Computed values

Task: estimate the HSE12 result for MnCuRbTe2 [I-4m2].
Answer: magnetic moment 1.00 μB per atom

Task: estimate the HSE12s result for MnCa2Se3 [Cmcm] (in the ferromagnetic phase).
Answer: magnetic moment 0.83 μB per atom

Task: estimate the HSE12s result for CuAu3Re [C2/c] ((100)-plane biaxial strain: -2%).
Answer: magnetic moment 0.53 μB per atom

Task: estimate the r²SCAN+SOC result for Pt6CrV [P4/mmm].
Answer: magnetic moment 0.53 μB per atom

Task: estimate the DFT-PBEsol result for Mn3Mg4S6Se [R3m].
Answer: magnetic moment 1.07 μB per atom

Q: What does PBEsol+U give for LaMoO4 [I41/amd] (on the lattice of GdMoO4)?
A: The magnetic moment is 0.15 μB per atom.

Q: What does DFT-PBEsol give for CoFeSi [Pnma] ((010)-plane biaxial strain: -1.2%) (remark: doubtful: the cells may be in different spin or electronic states, so their differences needn't come from the stated change)?
A: The magnetic moment is 0.21 μB per atom.

Task: estimate the DFT (LDA) result for UBi [Fm-3m].
Answer: magnetic moment 1.33 μB per atom

Task: estimate the DFT (LDA) result for Cr2MoAu12 [I4/m].
Answer: magnetic moment 0.52 μB per atom

Q: What does r²SCAN+rVV10 give for AuCoTi2 [P4/mmm]?
A: The magnetic moment is 0.38 μB per atom.

Task: estimate the DFT-PBEsol result for AlCrF6 [P4/mmm] (P4/mmm chemical order, 67% hetero-pairs).
Answer: magnetic moment 0.38 μB per atom

Task: estimate the DFT-PBEsol result for Al4Pt2Ru [C2/m].
Answer: magnetic moment 0.04 μB per atom